Computed values

Calculations on a C atom (in C5H10O2; bonded to 2 O and C, and to C of the surface) of reacted tBuCOOH (turned into C6H13O2 (with CH3 from the slab, on Si)) on amorphous SiO2 with 4.1 Si-CH3 per nm² (coverage 0.69 per nm²) with r2SCAN on r2SCAN+rVV10 geometries (remark: one small patch, and a learned potential made the glass; other products may be lower) yield a Bader charge of C (ground state) of 1.01 e, a Bader charge of C (with the core hole, counting its charge) of -0.03 e and an adsorbate's gain of Bader electrons with the core hole (which overstates the charge transfer) of 0.61.